Calculated properties

CuPdSe4 [C2/m] was studied in DFT-r2SCAN, where its Cu–Se nearest-neighbor distance equals 2.38 Å and its Pd–Se nearest-neighbor distance equals 2.51 Å.

Within r²SCAN+U+rVV10, Tl3Mn2Br8 [C2/m] is found to have a Mn–Br nearest-neighbor distance of 2.45 Å and a Tl–Br nearest-neighbor distance of 3.02 Å.

lithium lanthanum tetraphosphate (LiLaP4O12) [C2/c] was studied in DFT-r2SCAN, where its P–O nearest-neighbor distance equals 1.49 Å, its Li–O nearest-neighbor distance equals 1.94 Å and its La–O nearest-neighbor distance equals 2.43 Å.

Sr3Fe2HfO9 [P-3m1] was studied in r²SCAN+U, where its Fe–O nearest-neighbor distance equals 1.91 Å, its Hf–O nearest-neighbor distance equals 2.04 Å and its Sr–O nearest-neighbor distance equals 2.72 Å.

Within r²SCAN+rVV10, AgSbTeSe [P4/mmm] is found to have an Ag–Te nearest-neighbor distance of 2.90 Å and a Sb–Se nearest-neighbor distance of 2.90 Å.

Within r²SCAN+rVV10, CsNpGeI6 [C2] is found to have a Ge–I nearest-neighbor distance of 3.00 Å, a Np–I nearest-neighbor distance of 3.11 Å and a Cs–I nearest-neighbor distance of 3.74 Å.

Within r²SCAN+rVV10, FrCm2Cl8 [Cmmm] is found to have a distance between nearest chlorine atoms of 2.63 Å, a minimum Cm–Cl interatomic distance of 2.72 Å and a Fr–Cl nearest-neighbor distance of 3.63 Å.

CaCuSn2 [Cmcm] was studied in DFT-r2SCAN, where its Cu–Sn nearest-neighbor distance equals 2.51 Å and its Ca–Sn nearest-neighbor distance equals 3.38 Å.